Q: What does HSE give for the Bi<sub>Sc</sub><sup>0</sup> defect (site 2 of 3) in BiSc<sub>5</sub>Te<sub>4</sub> [No. 71] (30-atom cell, from the pure elements) (remark: doubtful: it includes the strain energy of another functional's geometry)?
A: The energy of formation is 2.49 eV.

Q: What does r²SCAN give for a neutral C interstitial in Ni6InSn [P-6m2] (24-atom cell, from the pure elements)?
A: The energy of formation is -0.08 eV.

Task: estimate the WC result for the V<sub>I</sub><sup>0</sup> defect (site 2 of 3) in AgNa<sub>4</sub>I<sub>5</sub> [No. 166] (30-atom cell, from the pure elements) (remark: doubtful: it includes the strain energy of another functional's geometry).
Answer: energy of formation 4.00 eV

Q: What does r²SCAN give for a neutral Ta-on-W antisite (next to 1 Mo and 7 Ta) in Ta5W6Mo [Immm] (24-atom cell, from the pure elements)?
A: The energy of formation is 0.22 eV.

Task: estimate the MACE-MPA-0 (machine-learned potential) result for a neutral Ga vacancy (4-fold site) in Ba3Ga5 [P63/mmc] (32-atom cell, Ga-rich).
Answer: energy of formation 1.17 eV

Task: estimate the r2SCAN+SOC result for the Zn<sub>Au</sub><sup>0</sup> defect in ZnAuNb<sub>4</sub>C<sub>2</sub> [No. 187] (32-atom cell, from the pure elements) (remark: doubtful: it includes the strain energy of another functional's geometry).
Answer: energy of formation 0.22 eV

Q: What does r2SCAN+rVV10 give for the N<sub>i</sub><sup>0</sup> defect in Ga<sub>2</sub>ZnIr<sub>4</sub>Fe [No. 123] (32-atom cell, from the pure elements) (remark: doubtful: it includes the strain energy of another functional's geometry)?
A: The energy of formation is 3.40 eV.

Task: estimate the r²SCAN result for the V<sub>Bi</sub><sup>0</sup> defect (site 2 of 3) in Bi<sub>3</sub>TlCs<sub>4</sub> [No. 25] (32-atom cell, from the pure elements).
Answer: energy of formation 1.81 eV

Task: estimate the PET-OMat-S (machine-learned potential) result for the V<sub>Al</sub><sup>0</sup> defect (site 5 of 5) in Al<sub>5</sub>Ga<sub>3</sub>N<sub>7</sub>As [No. 8] (32-atom cell, from the pure elements).
Answer: energy of formation 6.64 eV

Task: estimate the PET-MAD-S 1.6 (machine-learned potential) result for the V<sub>Rb</sub><sup>0</sup> defect in AgCaRb<sub>2</sub>F<sub>6</sub> [No. 123] (30-atom cell, from the pure elements).
Answer: energy of formation 5.16 eV

Q: What does PET-MAD-S 1.6 (machine-learned potential) give for the Nb<sub>Pd</sub><sup>0</sup> defect in PdNb<sub>6</sub>Ta [No. 139] (32-atom cell, from the pure elements)?
A: The energy of formation is 0.13 eV.

Q: What does HSE give for the V<sub>Si</sub><sup>0</sup> defect in Pt<sub>4</sub>GeSi [No. 123] (24-atom cell, from the pure elements) (remark: doubtful: it includes the strain energy of another functional's geometry)?
A: The energy of formation is 3.48 eV.